Compound & Space group & Case & Functional & Result \\
\hline
Ta3W2Mo2P7 & #156 & - & r2SCAN meta-GGA & lattice parameter a 3.269 Å; unit-cell parameter c 22.69 Å \\
Sc6Ir5Pt & #65 & - & r2SCAN meta-GGA & lattice parameter a 4.449 Å; unit cell dimension b 13.35 Å; unit-cell parameter c 6.762 Å \\
AuAgIn & I4mm & - & GGA-PBEsol & lattice parameter a 3.169 Å; unit-cell parameter c 11.05 Å \\
TaMn2Ga & #123 & Sc(Ta), 1 in 8 & r2SCAN meta-GGA & lattice parameter a 4.057 Å; unit-cell parameter c 3.390 Å; avg. dopant–NN distance (14 neighbors) 2.836 Å; ΔV/V (per-atom volumes) 1.676 % \\
SrLaIr2Ga2 & #164 & Cu(Ir), 1 in 8 & r2SCAN meta-GGA & lattice parameter a 4.294 Å; unit-cell parameter c 8.639 Å; avg. dopant–NN distance (3 neighbors) 2.488 Å; ΔV/V (per-atom volumes) -0.006 % \\
K2Li2SeTe & P4mm & P substituting for Te, 1 in 4 & r2SCAN meta-GGA & lattice parameter a 4.606 Å; unit-cell parameter c 7.496 Å; avg. dopant–NN distance (4 neighbors) 2.649 Å; ΔV/V (per-atom volumes) -2.577 % \\
TiRuAl5 & P4/mmm & - & r2SCAN meta-GGA & lattice parameter a 4.113 Å; unit-cell parameter c 6.625 Å \\
Ti2CAs & #166 & Nb(Ti), 1 in 14 & r2SCAN meta-GGA & lattice parameter a 3.247 Å; unit-cell parameter c 17.72 Å; avg. dopant–NN distance (3 neighbors) 2.214 Å; ΔV/V (per-atom volumes) 0.663 % \\